First-principles data

When the (10-10) surface of AuAg5 (P-62m) (12.9 Å film) is calculated with DFT (PBEsol), the mean density of states in a window of roughly ±0.2 eV centred on E_F is 0.259 states/eV per atom.

We ran SevenNet-l3i5 (machine-learned potential) on Ir2NiRu3 (P3m1) (remark: without LO-TO splitting) and found that its highest optical phonon frequency at Γ is 251 1/cm.